First-principles data

r2SCAN+rVV10 gives P [Cmce] (black phosphorus structure, a < c < b, uniaxial tension along [001], other stresses relaxed) a gap between the layers (at 27.5% tensile strain) of 3.161 Å, a gap between the layers (at 30% tensile strain) of 3.059 Å and a gap between the layers (at 32.5% tensile strain) of 2.936 Å.